Within CCSD(T)//PBE0-D3(BJ), the gas-phase reaction GaMe(OMe)2 → Ga(OMe)2 + Me (remark: not checked against measurements) is found to have a bond dissociation energy at 298 K (as an enthalpy) of 327.0 kJ/mol.
Within r²SCAN+rVV10, Al3 cluster adsorbed on the bare (100) surface of distorted cubic TaN (lowest-lying isomer found, unreacted with the support) (remark: this method missed its lab check; the program warned about an electronic state; the slab's magnetism may be an artefact; a soft, vacancy-free slab, unlike the real crystal) is found to have a ΔE for detaching one adatom to infinite separation on the surface of 0.21 eV.
Within r²SCAN+rVV10, an unsupported 2-cation-layer HfO$_{2}$ (110) slab cleaved from the tetragonal P42/nmc phase (indices in the a, b, c = 3.6, 3.6, 5.2 Å setting, adsorbate-free, no symmetry breaking allowed) (remark: this method missed its lab check; keeps its phase only while its symmetry is held) is found to have an interlayer relaxation between cation layers 1 and 2 relative to the bulk (numbered from the surface, averaged over both faces) of 3.4 %.
A Ru atom (in C5H5Ru; bonded to 5 C, and to O and Ru of the surface) of the adsorbed product of the step RuCp2 → Ru(C5H5)* + C5H5* on Ru(0001) surface with a 1/4 ML p(2×2) oxygen adlayer in hcp hollow sites (adsorbate coverage of 0.99 per nm²) was studied in PBEsol ΔSCF on r²SCAN+rVV10 geometries (remark: not checked against measurements; the product may have lower forms; less sure for a transition metal in a compound), where its core-level Ru 3d5/2 binding-energy shift (relative to Ru bonded to 10 C in gaseous RuCp2, after adding the adsorbate-free surface's work function) equals -0.73 eV.
CH$_{3}$C(a) → CH$_{3}$(a) + C(a), Al$_{3}$Sc(111), Al/Sc termination was studied in rev-vdW-DF2 (remark: not checked against measurements; an adsorbed atom has sunk below the surface), where its reaction energy for separately adsorbed reactants and products equals -0.37 eV.
Within PBEsol on r²SCAN geometries, a PKA on the Al sublattice of alumina (structure: corundum, PKA coordination: 6 O, cell: 190 atoms, temperature: 0 K, recoil angle to [0001]: ~3°, angle from head-on to a bonded neighbor: 46°, impact parameter: 0.1 Å (Al atom 2.6 Å ahead), recoil energy: 27.1 eV, one trajectory) (remark: not checked against measurements) is found to have a max. PE over trajectory frames (perfect lattice taken as zero) of 16.83 eV.
the aqueous equilibrium [Pd(NH3)(H2O)3]²⁺ + NH3 ⇌ [Pd(NH3)2(H2O)2]²⁺ + H2O was studied in ωB97M-V/SMD//B3LYP-D4 with 12 explicit outer waters plus a DLPNO-CCSD(T) correction found without them (remark: the same calculation in ωB97M-V/SMD missed its lab check; the method's mean absolute error on like measurements is 2.3 log units), where its lg K for complex formation at 25 °C equals 11.0.
The reaction HfCpCl3 → Hf(C5H5)Cl2* + Cl* (HfCpCl3 = trichloro(cyclopentadienyl)hafnium) at a full inhibitor layer of butanethiol (bound by BuSH → C4H9S* + ½ H2; 6.1 per nm²), less one molecule per cell, on bare Cu(111) (1.48 nm² cell, gas at 10 Pa) was studied in transition-state theory on optB88-vdW//r²SCAN+rVV10 (remark: not checked against measurements; a product has no bond to the surface, and might desorb; the product can fall back, so it assumes a further step that takes 1 s; with estimated vibrations), where its log10 of net reaction events per site per second at 150 °C, disregarding competing reactions equals -26.5, its log10 of net reaction events per site per second at 250 °C, disregarding competing reactions equals -22.6 and its log10 of net reaction events per site per second at 350 °C, disregarding competing reactions equals -21.1.